reaction HCOOH* → HCO* + OH* on Ru(10-15) precovered with 1.8 acac per nm², 1.69 nm² cell, acac: acetylacetonate | harmonic transition-state theory on optB88-vdW//rev-vdW-DF2 (remark: the same calculation in rev-vdW-DF2 missed its lab check on clean surfaces' barriers; any barrier to entering the layer is left out) | log10 of the reactive sticking coefficient at 300 °C, neglecting site blocking by the layer: 0.0
Ir(CH2CHCH2)(CO)3(ads) → Ir(CH2CCH2)(CO)3(ads) + H(ads) on Ir(211) at a CH2CHCH2 precoverage of 2.2 nm⁻², supercell area of 1.82 nm² | harmonic transition-state theory on r2SCAN+rVV10//rev-vdW-DF2 (remark: the same calculation in rev-vdW-DF2 missed its lab check on clean surfaces' barriers; may be too fast, as any rise to the separated fragments isn't counted) | log10 of the reactive sticking coefficient at 300 °C, neglecting site blocking by the layer: 0.0
the reaction TaI5* → TaI4* + I* on Al-terminated Al3Ta(110) precovered with 17.2 H per nm², 1.4 nm² cell | harmonic transition-state theory on rev-vdW-DF2 (remark: this method missed its lab check on clean surfaces' barriers; the surface itself rearranges; the search may have missed a lower arrangement of the layer; may include a further rebuilding of the surface; any barrier to entering the layer is left out; may be too fast, as any rise to the separated fragments isn't counted) | log10 of the reactive sticking coefficient at 300 °C, neglecting site blocking by the layer: 0.0
MoOCl3(ads) → MoCl3(ads) + O(ads) on Mo(110) at a NH precoverage of 10.7 nm⁻², supercell area of 1.12 nm² | harmonic transition-state theory on optB88-vdW//rev-vdW-DF2 (remark: the same calculation in rev-vdW-DF2 missed its lab check on clean surfaces' barriers; the layer rearranges into a higher form than its reference, and a lower one may exist; may be too fast, as any rise to the separated fragments isn't counted; further bonds break past the saddle) | log10 of the reactive sticking coefficient at 300 °C, neglecting site blocking by the layer: 0.0